Simulation summary

TaVIr2 (space group I4/mmm) was studied in DFT (PBEsol), where its electronic density of states near the Fermi level (within about 0.4 eV) equals 0.963 states/eV per atom.
Within DFT (r2SCAN), V4W5 (space group I4/mmm) is found to have a calculated band gap E_g of 0.00 eV.